Calculated properties

Calculations on a (11-20) slab of indium aluminum phosphide InAlP2 (space group R3m, No. 160) (9.9 Å slab) with DFT (r2SCAN) yield an electron affinity of 4.26 eV. Calculations on a (11-20) slab of potassium yttrium sulfide KYS2 (space group R-3m, No. 166) (8.1 Å slab) with HSE06@PBE yield an electron affinity of 1.72 eV. Calculations on the (010) surface of InGaN2 (space group Pmc21) (5.9 Å film) with DFT (PBE) yield an electron affinity of 4.28 eV. With DFT (PBEsol), we obtain for a (0001)-oriented ilmenite-type zinc metastannate surface (4.8 Å slab) an electron affinity of 4.60 eV. With DFT (r2SCAN), we obtain for the (11-20) surface of Pb2SSe (space group R-3m) (8.6 Å film) an electron affinity of 3.26 eV. With optB88-vdW, we obtain for a (110)-oriented 3C-silicon carbide surface (space group F-43m, No. 216) (film thickness: 6.2 Å, termination: H) an electron affinity of 2.76 eV. With DFT (LDA), we obtain for a 2D slab of zirconium titanium sulfide ZrTiS6 (remark: doubtful) an electron affinity of 5.46 eV. With optB88-vdW, we obtain for the (100) surface of GeSiO4 (space group P-421m) (8.5 Å film) an electron affinity of 5.46 eV. Calculations on a sheet of TlF with DFT (PBE) yield an electron affinity of 2.05 eV. With DFT (PBEsol), we obtain for a film, in (001) orientation, of sodium thiophosphate (Na3PS4) (slab thickness of about 14 Å, indexed in the ordered cell, S atoms nearest the surface replaced with O) an electron affinity of 2.50 eV. Calculations on Sb substituting for Te in a sheet of GaTe (1 in 18) with hybrid DFT (HSE06) yield an electron affinity of 5.08 eV. With hybrid DFT (HSE06), we obtain for the (010) surface of GeSc2SeTe3 (space group Imm2) (14.5 Å film) an electron affinity of 3.94 eV. Calculations on a 2D slab of Bi2Sb2SeTeS4 with r²SCAN+D3(BJ) (remark: doubtful) yield an electron affinity of 4.70 eV. Calculations on a (010)-oriented SrSiN2 surface (space group P2_1/c, No. 14) (7.3 Å slab) with HSE06@PBE yield an electron affinity of 1.40 eV. Calculations on the (11-20) surface of ScGaN2 (space group P3m1) (8.4 Å film) with DFT (PBE) yield an electron affinity of 2.58 eV. Calculations on a (010) slab of silver copper sulfide (AgCuS) (space group Cmcm, No. 63) (13.7 Å slab) with PBE+D3(BJ) yield an electron affinity of 4.26 eV.